Compound; System; Functional; Remark; Intensity-weighted band centre (harmonic) [cm-1]
α-cristobalite SiO2(101) with 4.9 single silanols per nm²; band of the symmetric C-H stretch of CH3 bonded to N (2 modes per cell) at the reacting site after the step O-SiMe3* + Sn(NMe2)4 → O-Sn(NMe2)3* + SiMe3(NMe2) (earlier: SiMe3(NMe2) binds at O-H and loses NMe2 as HNMe2), 1.6 nm² cell; PBEsol; "such values missed their lab check in r2SCAN+rVV10; the product may have lower forms"; 2897